crystal	symmetry	system	theory	average DOS within approximately ±0.4 eV of the Fermi level [states/eV per atom]
MoTa₃S₆Se₂	Imm2, #44	neutral nitrogen at an interstitial site, 24-atom simulation cell	rVV10	0.385
YLa₂Sb₂	P4/mbm, #127	-	r²SCAN	0.827
Mg6LaCu2	P4/mmm	neutral Mg-on-La antisite, 72-atom cell	HSEsol	0.426
La₈As₃PSe₄	R-3m, #166	-	BEEF-vdW	0.523